- hexagonal Hg in P6/mmm, No. 191, relaxed using the r2SCAN functional: r²SCAN + Boltzmann transport with a constant relaxation time (remark: this method missed its lab check on Hall coefficients for a constant mean free path; the lattice has imaginary phonons at 295 K in one or more functionals) ordinary weak-field Hall coefficient at 295 K (negative if electron-like) (field along a) -6.02 ×10⁻¹⁰ m³/C, ordinary weak-field Hall coefficient at 295 K (negative if electron-like) (field along c) -6.78 ×10⁻¹⁰ m³/C, ordinary weak-field Hall coefficient at 295 K (negative if electron-like) (averaged over directions) -6.27 ×10⁻¹⁰ m³/C
- trigonal Ta2N in P-3m1, No. 164, relaxed using the r2SCAN functional: PBEsol + Boltzmann transport with a constant mean free path (remark: the same calculation in r2SCAN missed its lab check) ordinary weak-field Hall coefficient at 295 K (negative if electron-like) (field along a) -0.625 ×10⁻¹⁰ m³/C, ordinary weak-field Hall coefficient at 295 K (negative if electron-like) (field along c) -1.11 ×10⁻¹⁰ m³/C, ordinary weak-field Hall coefficient at 295 K (negative if electron-like) (averaged over directions) -0.786 ×10⁻¹⁰ m³/C
- orthorhombic Sr10Al4Si6O in Immm, No. 71, r2SCAN-relaxed structure, a < b < c: r²SCAN + Boltzmann transport with a constant mean free path (remark: this method missed its lab check; the mean Hall coefficient's sign depends on the scattering that is assumed; so anisotropic that a polycrystal's value can lie far from the mean; numerically unsure, as it hardly conducts in one direction) ordinary weak-field Hall coefficient at 295 K (negative if electron-like) (field along a) 435 ×10⁻¹⁰ m³/C, ordinary weak-field Hall coefficient at 295 K (negative if electron-like) (field along b) 2.30 ×10⁻¹⁰ m³/C, ordinary weak-field Hall coefficient at 295 K (negative if electron-like) (field along c) 10.4 ×10⁻¹⁰ m³/C, ordinary weak-field Hall coefficient at 295 K (negative if electron-like) (averaged over directions) 149 ×10⁻¹⁰ m³/C
- tetragonal SrAuSi3 in I4mm, No. 107, relaxed using the r2SCAN functional: HSE06 + Boltzmann transport with a constant mean free path (remark: the same calculation in r2SCAN missed its lab check; so anisotropic that a polycrystal's value can lie far from the mean) ordinary weak-field Hall coefficient at 295 K (negative if electron-like) (field along a) 9.17 ×10⁻¹⁰ m³/C, ordinary weak-field Hall coefficient at 295 K (negative if electron-like) (field along c) 7.41 ×10⁻¹⁰ m³/C, ordinary weak-field Hall coefficient at 295 K (negative if electron-like) (averaged over directions) 8.58 ×10⁻¹⁰ m³/C
- monoclinic Ba3Cd2Sb4 in C2/m, No. 12, structure optimized with r2SCAN, axes chosen so that a > c > b: r²SCAN + SOC + Boltzmann transport with a constant mean free path (remark: the same calculation in r2SCAN missed its lab check; without dispersion, so weakly bound layers or chains may lie too far apart; its Fermi surface is small, so slight doping could change this greatly; so anisotropic that a polycrystal's value can lie far from the mean) ordinary weak-field Hall coefficient at 295 K (negative if electron-like) (averaged over directions) 140 ×10⁻¹⁰ m³/C
- Pt2Al in Pmma, r2SCAN structure, axes b < c < a: PBEsol + Boltzmann transport with a constant relaxation time (remark: the same calculation in r2SCAN missed its lab check on Hall coefficients for a constant mean free path; the mean Hall coefficient's sign depends on the scattering that is assumed) ordinary weak-field Hall coefficient at 295 K (negative if electron-like) (field along a) -19.0 ×10⁻¹⁰ m³/C, ordinary weak-field Hall coefficient at 295 K (negative if electron-like) (field along b) -19.7 ×10⁻¹⁰ m³/C, ordinary weak-field Hall coefficient at 295 K (negative if electron-like) (field along c) 2.53 ×10⁻¹⁰ m³/C, ordinary weak-field Hall coefficient at 295 K (negative if electron-like) (averaged over directions) -12.1 ×10⁻¹⁰ m³/C
- orthorhombic LaZn2 in Imma, No. 74, r²SCAN meta-GGA geometry, axes labelled b, c, a from longest to shortest: HSE06 + Boltzmann transport with a constant relaxation time (remark: the same calculation in r2SCAN missed its lab check on Hall coefficients for a constant mean free path) ordinary weak-field Hall coefficient at 295 K (negative if electron-like) (field along a) -1.08 ×10⁻¹⁰ m³/C, ordinary weak-field Hall coefficient at 295 K (negative if electron-like) (field along b) -5.31 ×10⁻¹⁰ m³/C, ordinary weak-field Hall coefficient at 295 K (negative if electron-like) (field along c) 2.57 ×10⁻¹⁰ m³/C, ordinary weak-field Hall coefficient at 295 K (negative if electron-like) (averaged over directions) -1.27 ×10⁻¹⁰ m³/C
- TlBi2 in P6/mmm, r2SCAN structure: LAK + Boltzmann transport with a constant relaxation time (remark: the same calculation in r2SCAN missed its lab check on Hall coefficients for a constant mean free path; without dispersion, so weakly bound layers or chains may lie too far apart; the lattice has imaginary phonons at 295 K in one or more functionals; a component's sign depends on the scattering that is assumed) ordinary weak-field Hall coefficient at 295 K (negative if electron-like) (field along a) 0.064 ×10⁻¹⁰ m³/C, ordinary weak-field Hall coefficient at 295 K (negative if electron-like) (field along c) -2.97 ×10⁻¹⁰ m³/C, ordinary weak-field Hall coefficient at 295 K (negative if electron-like) (averaged over directions) -0.947 ×10⁻¹⁰ m³/C
- Heusler MgNi2In: RPBE + Boltzmann transport with electron-phonon scattering (remark: the same calculation in r2SCAN missed its lab check on Hall coefficients for a constant mean free path; the functionals disagree on the Hall coefficient's sign) ordinary weak-field Hall coefficient at 295 K (negative if electron-like) -0.425 ×10⁻¹⁰ m³/C, phonon-limited Hall mobility at 295 K 6.0 cm²/(V s)
- monoclinic Pt5Se4 in P21/c, No. 14, r²SCAN meta-GGA geometry, axes labelled c, a, b from longest to shortest: PBEsol + Boltzmann transport with a constant relaxation time (remark: the same calculation in r2SCAN missed its lab check on Hall coefficients for a constant mean free path) ordinary weak-field Hall coefficient at 295 K (negative if electron-like) (averaged over directions) 1.71 ×10⁻¹⁰ m³/C
- tetragonal LaIrP in I41md, No. 109, relaxed using the r2SCAN functional: LAK + Boltzmann transport with a constant mean free path (remark: the same calculation in r2SCAN missed its lab check; a component's sign depends on the scattering that is assumed) ordinary weak-field Hall coefficient at 295 K (negative if electron-like) (field along a) 2.65 ×10⁻¹⁰ m³/C, ordinary weak-field Hall coefficient at 295 K (negative if electron-like) (field along c) 1.01 ×10⁻¹⁰ m³/C, ordinary weak-field Hall coefficient at 295 K (negative if electron-like) (averaged over directions) 2.10 ×10⁻¹⁰ m³/C
- tetragonal Sr3Hg2 in P4/mbm, No. 127, relaxed using the r2SCAN functional: LAK + Boltzmann transport with a constant relaxation time (remark: the same calculation in r2SCAN missed its lab check on Hall coefficients for a constant mean free path; a lower, magnetic state may exist; the mean Hall coefficient's sign depends on the scattering that is assumed) ordinary weak-field Hall coefficient at 295 K (negative if electron-like) (field along a) -0.414 ×10⁻¹⁰ m³/C, ordinary weak-field Hall coefficient at 295 K (negative if electron-like) (field along c) 2.58 ×10⁻¹⁰ m³/C, ordinary weak-field Hall coefficient at 295 K (negative if electron-like) (averaged over directions) 0.586 ×10⁻¹⁰ m³/C
- rhombohedral SrSn3 in R-3m, No. 166, relaxed using the r2SCAN functional: LAK + Boltzmann transport with a constant relaxation time (remark: the same calculation in r2SCAN missed its lab check on Hall coefficients for a constant mean free path) ordinary weak-field Hall coefficient at 295 K (negative if electron-like) (field along a) 9.00 ×10⁻¹⁰ m³/C, ordinary weak-field Hall coefficient at 295 K (negative if electron-like) (field along c) 5.57 ×10⁻¹⁰ m³/C, ordinary weak-field Hall coefficient at 295 K (negative if electron-like) (averaged over directions) 7.86 ×10⁻¹⁰ m³/C
- tetragonal La2IrIn8 in P4/mmm, No. 123, relaxed using the r2SCAN functional: HSE06 + Boltzmann transport with a constant mean free path (remark: the same calculation in r2SCAN missed its lab check; so anisotropic that a polycrystal's value can lie far from the mean) ordinary weak-field Hall coefficient at 295 K (negative if electron-like) (field along a) -4.37 ×10⁻¹⁰ m³/C, ordinary weak-field Hall coefficient at 295 K (negative if electron-like) (field along c) -4.61 ×10⁻¹⁰ m³/C, ordinary weak-field Hall coefficient at 295 K (negative if electron-like) (averaged over directions) -4.45 ×10⁻¹⁰ m³/C
- tetragonal Ti2Cd in I4/mmm, No. 139, relaxed using the r2SCAN functional: r²SCAN + SOC + Boltzmann transport with a constant mean free path (remark: the same calculation in r2SCAN missed its lab check; a component's sign depends on the scattering that is assumed) ordinary weak-field Hall coefficient at 295 K (negative if electron-like) (field along a) 8.03 ×10⁻¹⁰ m³/C, ordinary weak-field Hall coefficient at 295 K (negative if electron-like) (field along c) -6.90 ×10⁻¹⁰ m³/C, ordinary weak-field Hall coefficient at 295 K (negative if electron-like) (averaged over directions) 3.05 ×10⁻¹⁰ m³/C
- CsCl-type ScPd, relaxed using the r2SCAN functional: HSE06 + Boltzmann transport with a constant relaxation time (remark: the same calculation in r2SCAN missed its lab check on Hall coefficients for a constant mean free path) ordinary weak-field Hall coefficient at 295 K (negative if electron-like) -0.329 ×10⁻¹⁰ m³/C
- monoclinic Pb2P3O10 in Cm, No. 8, r2SCAN-relaxed structure, c < a < b: r²SCAN + SOC + Boltzmann transport with a constant relaxation time (remark: the same calculation in r2SCAN missed its lab check on Hall coefficients for a constant mean free path; a component's sign depends on the scattering that is assumed; so anisotropic that a polycrystal's value can lie far from the mean) ordinary weak-field Hall coefficient at 295 K (negative if electron-like) (averaged over directions) 3.80 ×10⁻¹⁰ m³/C
- Bi2Ge3Te6 in R3m, r2SCAN structure: r²SCAN + SOC + Boltzmann transport with a constant mean free path (remark: the same calculation in r2SCAN missed its lab check; without dispersion, so weakly bound layers or chains may lie too far apart; its Fermi surface is small, so slight doping could change this greatly; it has a gap, or nearly one, in some functional, so may be no metal; a component's sign depends on the scattering that is assumed) ordinary weak-field Hall coefficient at 295 K (negative if electron-like) (field along a) -510 ×10⁻¹⁰ m³/C, ordinary weak-field Hall coefficient at 295 K (negative if electron-like) (field along c) 508 ×10⁻¹⁰ m³/C, ordinary weak-field Hall coefficient at 295 K (negative if electron-like) (averaged over directions) -171 ×10⁻¹⁰ m³/C
- Lu3SnC in Pm-3m, r2SCAN structure: r²SCAN + SOC + Boltzmann transport with a constant mean free path (remark: the same calculation in r2SCAN missed its lab check) ordinary weak-field Hall coefficient at 295 K (negative if electron-like) -6.43 ×10⁻¹⁰ m³/C
- orthorhombic Lu7Te in Cmcm, No. 63, r2SCAN-relaxed structure, a < b < c: LAK + Boltzmann transport with a constant mean free path (remark: the same calculation in r2SCAN missed its lab check; a lower, magnetic state may exist; so anisotropic that a polycrystal's value can lie far from the mean) ordinary weak-field Hall coefficient at 295 K (negative if electron-like) (field along a) -3.12 ×10⁻¹⁰ m³/C, ordinary weak-field Hall coefficient at 295 K (negative if electron-like) (field along b) -1.57 ×10⁻¹⁰ m³/C, ordinary weak-field Hall coefficient at 295 K (negative if electron-like) (field along c) -4.10 ×10⁻¹⁰ m³/C, ordinary weak-field Hall coefficient at 295 K (negative if electron-like) (averaged over directions) -2.93 ×10⁻¹⁰ m³/C
- TaRhGe in Pnma, r2SCAN structure, axes b < a < c: HSE06 + Boltzmann transport with a constant mean free path (remark: the same calculation in r2SCAN missed its lab check; the mean Hall coefficient's sign depends on the scattering that is assumed) ordinary weak-field Hall coefficient at 295 K (negative if electron-like) (field along a) 21.9 ×10⁻¹⁰ m³/C, ordinary weak-field Hall coefficient at 295 K (negative if electron-like) (field along b) 29.7 ×10⁻¹⁰ m³/C, ordinary weak-field Hall coefficient at 295 K (negative if electron-like) (field along c) -3.07 ×10⁻¹⁰ m³/C, ordinary weak-field Hall coefficient at 295 K (negative if electron-like) (averaged over directions) 16.2 ×10⁻¹⁰ m³/C
- CsCl-type YCd, relaxed using the r2SCAN functional: r²SCAN + Boltzmann transport with a constant relaxation time (remark: this method missed its lab check on Hall coefficients for a constant mean free path) ordinary weak-field Hall coefficient at 295 K (negative if electron-like) 1.73 ×10⁻¹⁰ m³/C
- RhBe in Pm-3m, r2SCAN structure: PBEsol + Boltzmann transport with a constant relaxation time (remark: the same calculation in r2SCAN missed its lab check on Hall coefficients for a constant mean free path) ordinary weak-field Hall coefficient at 295 K (negative if electron-like) 1.10 ×10⁻¹⁰ m³/C
- cubic HfIr3 in Pm-3m, No. 221: PBEsol + Boltzmann transport with electron-phonon scattering (remark: the same calculation in r2SCAN missed its lab check on Hall coefficients for a constant mean free path) ordinary weak-field Hall coefficient at 295 K (negative if electron-like) 3.73 ×10⁻¹⁰ m³/C, phonon-limited Hall mobility at 295 K 35 cm²/(V s)